Computed values

HSE predicts that a (112̄0) slab of trigonal GaIn₂As₃ (P3m1, No. 156) (4.3 Å film) has a computed smallest direct gap of 2.311 eV.

MACE-MPA-0 (machine-learned potential) predicts that triclinic ZnMg₃Cd₂O₆ (P1, No. 1) has a polycrystalline shear modulus in the Voigt-Reuss-Hill approximation of 31.31 GPa, a Young's modulus E in the Hill approximation of 84.64 GPa, a frequency of the highest optical mode at Γ in the computed cell of 520.9 cm-1, an energy relative to the composition-weighted average of CdZn₂O₃ and CdMg₂O₃ in their R3 forms of -2.862 meV per atom, a Poisson's ratio (Voigt–Reuss–Hill average) of 0.352 and a longitudinal acoustic velocity (polycrystalline average) of 5.433 km/s.

GGA-PBEsol gives a neutral missing Sn atom (site 5 of 5) in trigonal Sn₅Si (P3̄m1, No. 164) (36-atom cell) an average displacement of first-nearest-neighbor atoms away from the defect site of -0.651 Å and a displacement d_max of the most displaced host atom of 0.725 Å.

PBE+D3(BJ) predicts that a neutral C interstitial defect in trigonal CuAl₂ (P3̄m1, No. 164) (27-atom cell) has a N(E) within ~0.4 eV of EF of 0.286 states/eV per atom.